Computed values

Formula & Symmetry & Method & Isochoric specific heat at 298 K [J/(g K)] \\
\hline
KNiGa₂(PO₄)₃·2H₂O & C2/c, #15 & r²SCAN+U & 0.681 \\
tetragonal Ag$_2$BeSe$_4$Si & I$\bar{4}$ & r²SCAN & 0.317 \\
monoclinic B$_2$Ba$_2$O$_6$V & C2/m & r²SCAN+U & 0.430 \\
TbSF & P4/nmm & r²SCAN & 0.321 \\